Calculated properties

| formula | space group | case | theory | remark | result |
|---|---|---|---|---|---|
| ordered Mg0.375Zn0.625Te | Cm, monoclinic | - | r²SCAN+D3(BJ)-ATM | - | calculated electronic band gap 2.1 eV |
| beta-copper(I) tetraiodomercurate(II) | I-42m, tetragonal | (101) face, film thickness 5.4 Å | r2SCAN | - | average nearest-neighbour interatomic distance 2.553 angstrom; film thickness (nucleus to nucleus) 4.478 angstrom; minimum interatomic distance 2.509 angstrom |
| AlScLa2O6 | R-3, rhombohedral | - | PBE0 | doubtful: it includes the strain energy of another functional's geometry | ΔH_mix relative to LaAlO3 (R-3c) and LaScO3 (R-3c) 10.92 meV atom⁻¹ |
| ordered WS1.25Se0.75 | P3m1, trigonal | molybdenum incorporated on the tungsten sublattice (Mo_W) (site 2 of 4), on 1 of 12 sublattice sites | GFN1-xTB (tight binding) | - | calculated largest gap near EF 0.828 eV; calculated energy separation between the highest filled and lowest empty states 0.828 eV |